LDA on r2SCAN+rVV10 geometries gives a freestanding (100)-oriented tetragonal Hf0.5Zr0.5O2 (P42/nmc) thin film with a thickness of 8 cation layers (indices based on a 3.6 × 3.6 × 5.2 Å unit cell, layered Hf/Zr ordering, 4 adsorbed H2O per face, 37 Å² surface cell) (remark: not checked against measurements) an energy above the monoclinic bulk (space group P21/c), with H2O referenced to the free molecule at 0 K of -185.9 meV per cation and a ΔE_bulk of the parent phase relative to the m-phase (P21/c) of 84.5 meV per cation.
r2SCAN on r2SCAN+rVV10 geometries gives a Pbcn HfO2 (001) slab in vacuum (6 cation layers) (1 adsorbed H2O per face per 28 Å² surface unit cell, indices based on a 4.9 × 5.7 × 5.2 Å unit cell) (remark: not checked against measurements) an energy above the monoclinic bulk (space group P21/c), with H2O referenced to the free molecule at 0 K of 311.7 meV per cation and a ΔE_bulk of the parent phase relative to the m-phase (P21/c) of 92.7 meV per cation.
PBEsol on r2SCAN+rVV10 geometries predicts that an antipolar Pbca ZrO2 (011) slab in vacuum (8 cation layers) (6 adsorbed H2O per face per 74 Å² surface unit cell, indices based on a 10.1 × 5.3 × 5.1 Å unit cell) (remark: not checked against measurements) has an energy above the monoclinic bulk (space group P21/c), with H2O referenced to the free molecule at 0 K of -23.5 meV per cation and a ΔE_bulk of the parent phase relative to the m-phase (P21/c) of 41.0 meV per cation.